{"compound": "HfVWSi6", "space_group": "Fmm2", "method": "r²SCAN", "density [g/cm³]": 7.663, "mean distance to the nearest neighbour [Å]": 2.573, "lattice constant a [Å]": 4.590, "lattice constant b [Å]": 8.034, "lattice constant c [Å]": 13.68, "mean distance from the Hf site to its 10 nearest neighbours [Å]": 2.680}
{"compound": "InGa3P2Sb2", "space_group": "P-4m2", "method": "mBEEF", "energy of formation [eV/atom]": -0.25}
{"compound": "LuFeNO", "space_group": "P4/mmm", "method": "HSE06", "remark": "without LO-TO splitting", "top optical phonon [cm-1]": 553}
{"compound": "monoclinic lutetium titanate (Lu2Ti2O7)", "space_group": "C2/m", "system": "-3% uniaxial strain along [001]", "method": "PBEsol", "volume [Å³/atom]": 13.9}